Calculated properties

surface decomposition of CH3CHCH3* to CH3CCH3* + H* on the Al termination of Ni2Al3(10-11) by harmonic transition-state theory on RPBE//rev-vdW-DF2 → log10 k_fwd (s⁻¹) at 200 °C 0.0, log10 k_fwd (s⁻¹) at 300 °C 2.4, log10 k_fwd (s⁻¹) at 400 °C 4.0, log10 of the reverse rate coefficient in s⁻¹ per surface site at 300 °C, for unit coverages of the reacting species 2.8
tetragonal SnO, vacancy on the oxygen sublattice, spin-polarized, total moment 0 μB at charge state +2 and 1 μB at charge state +1 by HSE06 (remark: one charge is never the lowest (negative U); the carrier changes its orbital on the way; such barriers missed their lab check, and real ones can be far lower) → classical thermal barrier for hole capture from the 1D configuration-coordinate model, starting charge state +1 0.04 eV
reaction Zr(CH3CH(CH2)CH3)Br3* + H* → ZrBr3* + CH3CH(CH3)CH3* on Al-terminated D023-ZrAl3(110) by RPBE//rev-vdW-DF2 → ΔE‡ from the separately adsorbed reactants 0.55 eV
reaction MoO2(acac)2* → MoO2(CH3C(O)CC(CH3)O)(acac)* + H* on Mo(110) precovered with 3.4 C2H5 per nm², 1.75 nm² cell, acac: acetylacetonate by r2SCAN+rVV10//rev-vdW-DF2 (remark: the same calculation in rev-vdW-DF2 missed its lab check on clean surfaces' barriers) → reaction barrier measured from the adsorbed reactant 0.80 eV, E_TS relative to the gas-phase reactant -4.93 eV, transition-state energy relative to that on the clean surface, both referenced to the gas phase 1.06 eV
(111)-oriented bixbyite Y2O3 with a bare surface, C atom (in C2H5O; bonded to 2 H, O and C) of reacted EtOH (split into C2H5O (on Y) and H (on O)), at a coverage of 0.52/nm² by HSE06 ΔSCF on r2SCAN+rVV10 geometries (remark: its lab check passed, but had no case like this; other products may be lower) → C 1s core-level binding energy (CLBE, from the surface's pre-adsorption vacuum level, aligned to one measured peak) 291.31 eV
monoclinic HfO2, complex of indium incorporated on the hafnium sublattice and aluminum incorporated on the hafnium sublattice, charge -1, spin 1/2, about C1 symmetry, nucleus: Hf with 7 O at 2.04 to 2.25 Å, 6.69 Å from the atom with the most spin by HSE06 (remark: this charge is never the stable one) → N↑ − N↓ in the atom's Voronoi cell 0.000 electrons
an extra Zr atom in amorphous W2C, relaxed from the largest voids, mean over sites by RPBE on r2SCAN geometries (remark: not checked against measurements; a learned potential made the glass; an estimate, as the glass settled further at some sites) → solution energy relative to bulk Zr -0.19 eV
reaction SiH4* → SiH3* + H* on Si-terminated CoSi2(111) precovered with 2.7 (Cp) per nm², surface cell area 1.49 nm² by RPBE//rev-vdW-DF2 (remark: the barrier may be too high, as the path starts above the reactants' lowest state; the layer rearranges into a higher form than its reference, and a lower one may exist; the search may have missed a lower arrangement of the layer; the saddle is mainly another motion than the bond's breaking; the reactant is unbound in this method, so this means little) → reaction barrier measured from the adsorbed reactant 0.64 eV
a-GaZnO (Ga:Zn = 1:1), Zn atom (bonded to 4 O; 3.44 Å from the defect) at an O vacancy holding two H (charge +2; as one H on metal and a hydroxyl; the missing O was bonded to 2 Ga and 1 Zn; nearest metals Ga at 1.5 Å, Zn at 2.4 Å, Ga at 2.5 Å, Zn at 3.1 Å and Zn at 3.3 Å) by LAK on r2SCAN geometries (remark: such values missed their lab check; a learned potential made the glass; the sign means little, as η is near 1) → ⁶⁷Zn C_Q 25.8 MHz
clean β-Ga2O3(010) surface, etch step *GaF + HF(g) → *GaF-F + H (on 1 O), where F is shared with Ga (HF splitting its H-F bond; once the site has reacted with 1 HF), 1.37 nm² surface cell by r2SCAN+rVV10 (remark: a surface atom is also pulled from its site; the surface is metastable, as it has a lower form) → Ga–F distance of the newly created bond at the product geometry 1.92 Å
F-covered (7.7 per nm²) rearranged C54-TiSi2(001), starting from the bare surface, removal of one surface atom as Ti(g), 1.57 nm² surface cell by r2SCAN+rVV10 (remark: not checked against measurements; a rebuilt layer, which a real surface needn't reach; an upper bound) → ΔE_removal at the most favorable site found, with any ligands drawn from the surface 6.99 eV
the reaction SiH2I2* → SiHI2* + H* on Si-terminated Mo3Si(110) precovered with 8.9 Cl per nm², 1.35 nm² cell by harmonic transition-state theory on r2SCAN+rVV10//rev-vdW-DF2 (remark: the same calculation in rev-vdW-DF2 missed its lab check on clean surfaces' barriers; the barrier may be too high, as the path starts above the reactants' lowest state; the surface itself rearranges; the layer rearranges into a higher form than its reference, and a lower one may exist) → log10 of the reactive sticking coefficient at 300 °C, neglecting site blocking by the layer -24.8
Ge(111) surface with each topmost Ge atom bonded to one H atom, etch step (*Ge)GeH2(OH) + H2O(g) → *GeH + GeH2(OH)2(g) (H2O breaking the last Ge-Ge back bond), 1.25 nm² surface cell by HSE06-D3(BJ)//r2SCAN+rVV10 with a CCSD(T) cluster correction (remark: not checked against measurements) → E_ads of the reactant (negative if bound) -0.28 eV, reaction energy from separated reactants to separated products 0.34 eV, adsorbed product complex energy with respect to the isolated reactants 0.12 eV, E_des of the gaseous product 0.22 eV
amorphous multicomponent oxide with In, Ga and Zn cations in a mole ratio of 2:3:1, In atom (bonded to 5 O; to 4 O without the defect; 1.75 Å from the defect) at an O vacancy (charge +2; the missing O was bonded to 2 In and 1 Ga; nearest metals In at 1.7 Å, Ga at 2.1 Å, In at 2.5 Å, Ga at 2.8 Å and Zn at 3.0 Å) by r²SCAN (remark: not checked against measurements; a learned potential made the glass; includes a lasting rearrangement of the glass; without the cell's charged background, about 0.2 eV higher per unit of positive charge; with the core hole its sign may differ) → In 1s binding energy shift in the initial-state approximation, relative to the In mean in the pristine film 0.70 eV, ΔE_B(In 1s, initial state) with respect to the same site in the defect-free cell 0.73 eV
amorphous SiO2 (densified), reaction Si-O + H2 → Si-H + H-O of one molecule with one Si-O bond, for cleavage of one 1.65 Å bond selected for a low transition-state energy, where the attacked Si has 4 O neighbors and the departing O has 2 Si neighbors, with an Si–O–Si angle of 123° by r2SCAN on r2SCAN+rVV10 geometries (remark: not checked against measurements; the glass is a bond-switching model) → pre-reactive complex energy relative to the separated reactants (free molecule and empty glass) 0.16 eV
amorphous In-Ga oxide (In:Ga = 1:5), O atom (bonded to 3 Ga; 2.81 Å from the defect) at an O vacancy with one H 2.8 Å away (charge -1; as H on metal; the missing O was bonded to 3 Ga; the metals nearest to the vacant site are Ga at 1.5 Å, Ga at 1.7 Å, Ga at 2.2 Å, Ga at 3.2 Å and Ga at 3.3 Å) by r²SCAN (remark: such values missed their lab check; a learned potential made the glass; metals trap two of the electrons, and in HSE06 such forms are almost never as stable as charge +1) → C_Q(¹⁷O) -3.18 MHz, quadrupolar asymmetry parameter η_Q 0.80